Calculations on random substitution of silicon by boron in tungsten disilicide (space group I4/mmm) (18% of Si sites, equivalent to 12.2 per 100 total lattice sites, no thermal vibrations, isotropic average) with PBEsol + Kubo-Greenwood (remark: not checked against measurements; the extrapolation to zero broadening is over 20% unsure; the host has few or slow carriers, so it may be off severalfold) yield a residual resistivity ρ_0 of 43.9 μΩ cm and a specific residual resistivity of the defects ρ_0/c of 3.6 μΩ cm per % of sites. Calculations on a regular Si-Si bond + O near the SiO2/Si(001) interface (model 3) (distance from interface 1 into the Si: 1.6 Å) with HSE (remark: one site in one model; shallow levels aren't counted) yield a thermodynamically stable charge state across the entire band gap of Si of 0.00 e.